Calculated properties

formula & symmetry & case & functional & remark & result \\
\hline
CoIrAl2 & P4/mmm, No. 123 & - & optB86b-vdW & - & density of states within about 0.2 eV of the Fermi level 0.320 states/eV per atom; mean Fermi velocity 3.895 10⁵ m/s; spin polarisation near the Fermi level 19.29 %; largest spin moment on one atom 0.276 μB \\
TaMoS2Se2 & P3m1, No. 156 & at 1.5 GPa & SCAN & - & density of states within about 0.2 eV of the Fermi level 0.419 states/eV per atom \\
TiTaNb2N4 & P4/mmm, No. 123 & - & PBEsol & - & density of states within about 0.2 eV of the Fermi level 0.448 states/eV per atom \\
CoNiI4 & C2/m, No. 12 & +3% biaxial strain in the (100) plane & rev-vdW-DF2 & - & density of states within about 0.2 eV of the Fermi level 0.784 states/eV per atom; spin polarisation near the Fermi level 46.46 %; largest spin moment on one atom 1.130 μB; energy relative to the unstrained cell 13.28 meV/atom; mean in-plane stress, positive in tension 2.496 GPa \\
TiMoN2 & P-3m1 & - & TPSS & - & density of states within about 0.2 eV of the Fermi level 0.284 states/eV per atom; mean Fermi velocity 3.665 10⁵ m/s \\
delta-HfN & - & - & r²SCAN & - & density of states within about 0.2 eV of the Fermi level 0.296 states/eV per atom; mean Fermi velocity 11.13 10⁵ m/s \\
NbNiSi & F-43m, No. 216 & at 6 GPa & LDA & - & density of states within about 0.2 eV of the Fermi level 0.868 states/eV per atom; mean Fermi velocity 3.330 10⁵ m/s \\
Cu3Au-type Pt3Sn & - & -2.25% biaxial strain in the (110) plane & PBE & - & density of states within about 0.2 eV of the Fermi level 0.300 states/eV per atom; mean Fermi velocity 3.189 10⁵ m/s; energy relative to the unstrained cell 13.39 meV/atom; mean in-plane stress, positive in tension -5.449 GPa \\
TiNbRu4Al2 & P4/mmm & +2% biaxial strain in the (001) plane, other dimensions held & r²SCAN & - & density of states within about 0.2 eV of the Fermi level 0.632 states/eV per atom; energy relative to the unstrained cell 17.85 meV/atom; mean in-plane stress, positive in tension 9.982 GPa \\
KCuVN2 & P-4m2 & -1.5% biaxial strain in the (001) plane & PBEsol & - & density of states within about 0.2 eV of the Fermi level 0.420 states/eV per atom; energy relative to the unstrained cell 4.933 meV/atom; mean in-plane stress, positive in tension -3.724 GPa \\
Ge2Ga2Te5 & P-3m1 & +1.5% biaxial strain in the (0001) plane & PBEsol & doubtful & density of states within about 0.2 eV of the Fermi level 0.376 states/eV per atom \\
Sr2RuPbO6 & I4/m & - & PBE & - & density of states within about 0.2 eV of the Fermi level 0.260 states/eV per atom; spin polarisation near the Fermi level -75.81 %; largest spin moment on one atom 1.205 μB \\